Q: What does PET-OMat-S (machine-learned potential) give for CsLiBr2 (space group P4/nmm)?
A: The bulk modulus K is 14 GPa.

Task: estimate the DFT-PBE result for NiSi2 (space group Fm-3m).
Answer: density of states N(E) averaged over approximately E_F ± 0.2 eV 0.294 states/eV per atom and Fermi velocity averaged over the Fermi surface 6.606 10⁵ m/s

Q: What does SevenNet-0 (machine-learned potential) give for Vac_O[0] (next to 1 Mg and 3 Zn) in ordered Mg0.5Zn0.5O (space group No. 156) (vs. pure elements, 36 atoms/cell)?
A: The E_f is 4.94 eV.

Task: estimate the SevenNet-l3i5 (machine-learned potential) result for Vac_Ta[0] in TaWCN (space group No. 25) (vs. pure elements, 32 atoms/cell).
Answer: E_f 2.45 eV